First-principles data

crystal & symmetry & theory & remark & result \\
\hline
Ca1 In2 Te4 & No. 87 & DFT-LDA & - & volume 33.4 Å³ per atom \\
Mg2 O7 V2 & No. 12 & hybrid DFT (HSE06) & - & calculated smallest direct gap 4.114 eV \\
delafossite InCuO2 & No. 166 & DFT (r2SCAN) & - & highest zone-centre vibration of the computed cell 676.9 cm⁻¹ \\
Mg1 N1 Sb1 Sr2 & No. 123 & DFT (PBEsol) & doubtful: the cell and its end members may not have kept one structure & energy of mixing from Sr3NSb and Mg3NSb in the Pm-3m structure 18.45 meV/atom \\
As1 B4 P2 Sb1 & No. 160 & DFT (PBEsol) & - & lowest optical phonon at the zone centre (negative if imaginary) 93.45 cm⁻¹; mean electronic relative permittivity 10.15; mean lattice thermal conductivity at 300 K 172.6 W/(m K); lattice thermal conductivity across the c axis at 300 K 224.4 W/(m K); mean lattice thermal conductivity at 300 K with a single isotope of each element 201.2 W/(m K); long-wavelength refractive index (mean over directions) 3.187 \\
Mg1 O8 S2 Sr1 & No. 148 & PET-MAD-S 1.6+D3(BJ) (machine-learned potential) & - & elastic constant C44 48.08 GPa; Poisson's ratio (Hill average) 0.240; longitudinal speed of sound in a polycrystal 5.901 km/s; transverse speed of sound in a polycrystal 3.451 km/s; elastic Debye temperature 504.8 K \\
Sr1 Zn5 & No. 191 & DFT (r2SCAN) & - & energy of formation -0.23 eV per atom \\
Al3 Au1 Si2 Zr3 & No. 189 & DFT (r2SCAN) & doubtful & resistivity at 300 K 160.5 μΩ cm \\